Calculated properties

Task: estimate the DFT (r2SCAN) result for a Zn atom (bonded to 4 O; 1.74 Å from the defect) at an O vacancy with two H 3.6 and 3.9 Å away (charge +2; as one H on metal and a hydroxyl; the missing O was bonded to 1 In and 3 Zn; the metals nearest to the vacant site are Zn at 1.7 Å, Zn at 2.2 Å, Zn at 2.2 Å, In at 2.5 Å and Zn at 3.0 Å) in amorphous InGaZnO_x (In/Ga/Zn molar ratio 2/1/3) (remark: such values missed their lab check; a learned potential made the glass).
Answer: ⁶⁷Zn quadrupole coupling constant (C_Q) 19.9 MHz and EFG asymmetry parameter η 0.61

Task: estimate the DFT (r2SCAN) result for an O atom (bonded to 2 In and 1 Zn; 3.98 Å from the defect) at interstitial H (charge -1; as H on metal; nearest metals In at 1.9 Å, In at 2.0 Å, In at 2.9 Å, Zn at 3.1 Å and Zn at 3.4 Å) in amorphous In-Zn oxide (In:Zn = 5:1) (remark: such values missed their lab check; a learned potential made the glass; usually not the lowest form at this charge).
Answer: C_Q (e²qQ/h) of ¹⁷O 2.83 MHz and EFG asymmetry parameter η 0.77

Task: estimate the LC-ωPBE-D3(BJ)/SMD//B3LYP-D4 result for the reaction of H₂PO₄⁻ with the cyclic Si(OH)₂O(SiH₂O)₂ cluster in water (strained SiO₂ model, breaking the Si–O bond of Si(OH)₂-O) (associative attack at 1 molar etchant, with 3 more water molecules included explicitly) (remark: this method missed its lab check).
Answer: ΔG‡ at 25 °C (maximum rise in G from the reactants or any prior minimum) 56.7 kJ/mol and log10 of the Eyring rate constant per bond (s⁻¹) at 25 °C and 1 M etchant 2.9

Q: What does RPBE//rev-vdW-DF2 give for the reaction Mo((CH3)3CN)2(N(CH3)2)2* → Mo((CH3)3CN)2(CH3NCH2)(N(CH3)2)* + H* on Mo(110) precovered with 14.3 Si per nm² (1.75 nm² cell) (remark: an adsorbed state may be short-lived; the reactant is unbound in this method, so this means little)?
A: The intrinsic activation energy of the surface step, from the adsorbed reactant is 1.87 eV.